First-principles data

| Compound | Symmetry | Case | Functional | IP [eV] | experimental value |
|---|---|---|---|---|---|
| cubic CdSe | F-43m | (110) surface, 4.3 Å thin film | DFT-PBEsol | 5.71 | CdSe (phase not stated): ionisation energy 6.62 eV (single crystal, (110) face, 1x1 surface) |